Compound  Symmetry  Functional  net magnetic moment μ [μB/atom]
AlInMgTe₄  No. 82  HSEsol  0.00
Ac₃K₂Se₆Tl  No. 164  r2SCAN+rVV10  0.00
GeSc₂Zn  No. 225  r²SCAN  0.00
SrZn2N2  I41/amd  r2SCANh  0.00
Hf₂LaS₆Tl  No. 31  r2SCAN+rVV10  0.00
F₄K₂Mg  No. 139  r2SCAN+rVV10  0.00
F₇MnSbZn  No. 1  r2SCAN+rVV10  0.00
tetragonal Ba₂CuO₆Te  -  GGA-PBE  0.00
BaMnS₅Y₂  No. 140  r²SCAN  0.00
NiScZr  No. 69  r²SCAN  0.00
ordered LiMg₀.₅Hg₀.₅As  No. 115  r²SCAN  0.00
LiH3F4  Cmc21  r²SCAN  0.00
mercury(II) telluride  No. 166  r2SCAN+D4  0.00
CeMg3Al3C3  R-3m  r²SCAN  0.00
UHfN2  P42/mmc  r²SCAN  0.45
K5Au4Se8Cl  P4/m  r²SCAN  0.00